DFT results

r2SCAN meta-GGA run on Ni4PtCu15 (space group P4/mmm) finished: imaginary part of the dielectric constant due to interband transitions at 0.5 eV = 25, imaginary part of the dielectric constant due to interband transitions at 0.75 eV = 46, imaginary part of the dielectric constant due to interband transitions at 1 eV = 41, imaginary part of the dielectric constant due to interband transitions at 1.25 eV = 29, imaginary part of the dielectric constant due to interband transitions at 1.5 eV = 23, imaginary part of the dielectric constant due to interband transitions at 2 eV = 19
r2SCAN meta-GGA run on Sr₂Pt₃AgAs₄ (space group P4̄m2) finished: imaginary part of the dielectric constant due to interband transitions at 3 eV = 7.5, imaginary part of the dielectric constant due to interband transitions at 5 eV = 7.3
r2SCAN meta-GGA run on Ti₂TaW₂Mo₄ (space group C2/m) finished: imaginary part of the dielectric constant due to interband transitions at 3 eV = 22, imaginary part of the dielectric constant due to interband transitions at 5 eV = 20
r2SCAN meta-GGA run on SrCa₂GeO (space group P4/mmm) finished: imaginary part of the dielectric constant due to interband transitions at 3 eV = 11, imaginary part of the dielectric constant due to interband transitions at 5 eV = 4.8
r2SCAN meta-GGA run on WNiSi (space group Pnma) finished: imaginary part of the dielectric constant due to interband transitions at 3 eV = 14, imaginary part of the dielectric constant due to interband transitions at 5 eV = 13
r2SCAN meta-GGA run on BaAgSn₂ (space group Cmcm) finished: imaginary part of the dielectric constant due to interband transitions at 0.5 eV = 30, imaginary part of the dielectric constant due to interband transitions at 0.75 eV = 20, imaginary part of the dielectric constant due to interband transitions at 1 eV = 19, imaginary part of the dielectric constant due to interband transitions at 1.25 eV = 13, imaginary part of the dielectric constant due to interband transitions at 1.5 eV = 12, imaginary part of the dielectric constant due to interband transitions at 2 eV = 14
r2SCAN meta-GGA run on Sc2Si (space group P4/nmm) finished: imaginary part of the dielectric constant due to interband transitions at 0.5 eV = 25, imaginary part of the dielectric constant due to interband transitions at 0.75 eV = 24, imaginary part of the dielectric constant due to interband transitions at 1 eV = 15, imaginary part of the dielectric constant due to interband transitions at 1.25 eV = 15, imaginary part of the dielectric constant due to interband transitions at 1.5 eV = 19, imaginary part of the dielectric constant due to interband transitions at 2 eV = 25
r2SCAN meta-GGA run on Mg₆GaBi (space group Amm2) finished: imaginary part of the dielectric constant due to interband transitions at 0.5 eV = 146, imaginary part of the dielectric constant due to interband transitions at 0.75 eV = 89, imaginary part of the dielectric constant due to interband transitions at 1 eV = 74, imaginary part of the dielectric constant due to interband transitions at 1.25 eV = 52, imaginary part of the dielectric constant due to interband transitions at 1.5 eV = 35, imaginary part of the dielectric constant due to interband transitions at 2 eV = 26
r2SCAN meta-GGA run on WCr₄Pt (space group F4̄3m) finished: imaginary part of the dielectric constant due to interband transitions at 0.5 eV = 86, imaginary part of the dielectric constant due to interband transitions at 0.75 eV = 73, imaginary part of the dielectric constant due to interband transitions at 1 eV = 59, imaginary part of the dielectric constant due to interband transitions at 1.25 eV = 50, imaginary part of the dielectric constant due to interband transitions at 1.5 eV = 43, imaginary part of the dielectric constant due to interband transitions at 2 eV = 39
r2SCAN meta-GGA run on La₂Cu₅Ge₃ (space group Ibam) finished: imaginary part of the dielectric constant due to interband transitions at 3 eV = 11, imaginary part of the dielectric constant due to interband transitions at 5 eV = 8.3
r2SCAN meta-GGA run on PdPt4B (space group C2/c) finished: imaginary part of the dielectric constant due to interband transitions at 0.5 eV = 124, imaginary part of the dielectric constant due to interband transitions at 0.75 eV = 68, imaginary part of the dielectric constant due to interband transitions at 1 eV = 44, imaginary part of the dielectric constant due to interband transitions at 1.25 eV = 32, imaginary part of the dielectric constant due to interband transitions at 1.5 eV = 25, imaginary part of the dielectric constant due to interband transitions at 2 eV = 17
r2SCAN meta-GGA run on V₃W (space group Immm) finished: imaginary part of the dielectric constant due to interband transitions at 0.5 eV = 95, imaginary part of the dielectric constant due to interband transitions at 0.75 eV = 28, imaginary part of the dielectric constant due to interband transitions at 1 eV = 18, imaginary part of the dielectric constant due to interband transitions at 1.25 eV = 18, imaginary part of the dielectric constant due to interband transitions at 1.5 eV = 21, imaginary part of the dielectric constant due to interband transitions at 2 eV = 24